Br migration by the interstitial mechanism in RhSi (Pnma) (at rest Br takes a site of Si and pushes that atom out, at the highest saddle for diffusion in three dimensions, Br next to 3 Rh and 3 Si, host Si displaced off the lattice sites) was studied in DFT (r2SCAN), where its shortest Br-Rh distance equals 2.25 Å, its shortest Br-Si distance equals 2.38 Å, its distance of Br from the nearest ideal Rh site (an occupied one) equals 1.59 Å, its distance of Br from the nearest vacated Si site equals 2.1 Å and its length of Br's hop equals 3.07 Å. The reaction O-WCl5* + NH3 → O-WCl4(NH2)* + HCl (co-reactant's ligand exchange; following O-H* + WCl6 → O-WCl5* + HCl; the grafted W is bonded to one O of the surface) on (101)-oriented alpha-cristobalite SiO2 with a silanol number of 4.9 OH/nm2 (all single silanols) (1.63 nm² cell) was studied in HSE06-D3(BJ)//r2SCAN+rVV10 with a ωB97M-V cluster correction (remark: not checked against measurements), where its adsorption energy before reaction (negative if bound) equals -0.61 eV, its reaction energy (from the separated reactants to the separated products) equals -0.25 eV, its reaction energy (from the separated reactants to the adsorbed products, before desorption) equals -0.50 eV and its desorption energy of the gaseous product equals 0.25 eV. The band of the symmetric Si-Cl stretch of Cl bonded to Si (mixed with the Ge-Si stretch of Si bonded to three Cl and Ge; one mode per cell) at the reacting site after the step SiCl2(g) + Cl* → SiCl3* (at a surface Ge atom next to Ge) on Si(001)-2x1 with a chemisorbed Cl layer (2.4 nm² cell) was studied in rev-vdW-DF2 (remark: the product may have lower forms), where its harmonic wavenumber equals 489 cm-1. Within DFT (r2SCAN), an In atom (bonded to 5 O; 3.70 Å from the defect) at interstitial H (charge -1; as a hydroxyl; nearest metals Ga at 2.5 Å, In at 2.6 Å, In at 2.7 Å, Zn at 2.8 Å and In at 2.8 Å) in amorphous 3:1:1 indium-gallium-zinc oxide (remark: such values missed their lab check, which had only other elements; a learned potential made the glass; it may ionize in a larger cell; metals trap two of the electrons, and in HSE06 such forms are almost never as stable as charge +1) is found to have a quadrupole coupling C_Q of ¹¹⁵In of 219 MHz and a field-gradient asymmetry η of 0.54. Within DFT (r2SCAN), an In atom (bonded to 6 O; 3.57 Å from the defect) at interstitial H (charge +1; as a hydroxyl; nearest metals Ga at 2.3 Å, Ga at 2.4 Å, Ga at 2.7 Å, Ga at 2.8 Å and In at 2.9 Å) in In-Ga-O in the amorphous phase (In:Ga at. ratio 1:1) (remark: such values missed their lab check, which had only other elements; a learned potential made the glass) is found to have a quadrupole coupling C_Q of ¹¹⁵In of 138 MHz and a field-gradient asymmetry η of 0.62. Within ωB97M-V/SMD//B3LYP-D4, In-O bond breaking by H2O in the water-solvated InCl2(H2O)-OIn(OH)2(H2O) cluster model of In2O3 (3 further explicit waters, in pure water, hydrolysis) (remark: this method missed its lab check; includes the metal's uptake of water; the metal may hold too few waters; forms with a further bridge, which can be much lower, were left out) is found to have a Gibbs energy of the reactant complex relative to the separated reactants (25 °C) of -52.9 kJ/mol, a Gibbs energy of the transition state relative to the separated reactants (In-O breaks, 25 °C) of -15.1 kJ/mol and a Gibbs energy of the product complex relative to the separated reactants (25 °C) of -29.1 kJ/mol. Within DFT (r2SCAN), Pb on the C site in Si2CN4 (#41) (remark: this charge state isn't settled) is found to have a distance from the Pb atom to its nearest neighbour, N (charge +2) of 2.22 Å and a displacement of the Pb atom from the lattice site (charge +2) of 2.09 Å. An O atom (bonded to 3 In; 3.08 Å from the defect) at interstitial H (charge -1; as H on metal; nearest metals Ga at 1.7 Å, In at 1.9 Å, Ga at 3.0 Å, In at 3.2 Å and In at 3.4 Å) in In-Ga-O in the amorphous phase (In:Ga at. ratio 2:1) was studied in LAK on r2SCAN geometries (remark: such values missed their lab check; a learned potential made the glass; the structure isn't a minimum in HSE06; usually not the lowest form at this charge), where its quadrupole coupling C_Q of ¹⁷O equals 5.00 MHz. InN (P63mc) with Se on 6.25% of the N sites (2.0×10²¹ cm⁻³) (periodic array of neutral dopants, at the undoped r2SCAN lattice, no spin-orbit coupling) was studied in HSE06 on r2SCAN geometries (remark: not checked against measurements), where its Fermi level above the conduction band edge equals 2.104 eV. Rh on Ga's site in wurtzite GaN (P63mc) (charge +1, spin 1/2, about C1 symmetry) was studied in PBEsol on HSE06 geometries, where its net spin on all the Ga atoms equals 0.06 electrons, its net spin on all the N atoms equals 0.43 electrons and its net spin on all the Rh atoms equals 0.51 electrons. The reaction O-H* + ZnEt2 → O-ZnEt* + C2H6 (first ligand exchange) on Ge(100)-2×1 covered by OH and H (one each per dimer), same-side OH arrangement along the dimer row (1.28 nm² cell) was studied in HSE06-D3(BJ)//r2SCAN+rVV10 (remark: not checked against measurements), where its adsorption energy before reaction (negative if bound) equals -0.83 eV, its reaction energy (from the separated reactants to the separated products) equals -1.42 eV, its reaction energy (from the separated reactants to the adsorbed products, before desorption) equals -1.59 eV and its desorption energy of the gaseous product equals 0.17 eV. An O atom (bonded to 1 Al at 1.93 Å, 2 Hf at 2.10 to 2.16 Å and 1 Mo at 2.33 Å; bonded to the added Al; 1.6 Å into the monoclinic HfO2(010) from the electrode's outer plane) at Al on Mo's site (in the electrode's outer plane) in a stack of m-HfO2(010) between Mo(110) electrodes was studied in PBEsol ΔSCF on r2SCAN geometries (remark: atoms' shifts narrowly missed their lab check; one small model of the interface; the shift's zero is unsure by a few tenths of an eV), where its core-level O 1s binding-energy shift (relative to the mean line 3 to 5.5 Å from the metal in the monoclinic HfO2(010) without the defect) equals -0.09 eV, its initial-state part of the O 1s shift (relative to the mean line 3 to 5.5 Å from the metal in the monoclinic HfO2(010) without the defect) equals 0.44 eV and its final-state (screening) part of the O 1s shift (relative to the mean line 3 to 5.5 Å from the metal in the monoclinic HfO2(010) without the defect) equals -0.53 eV.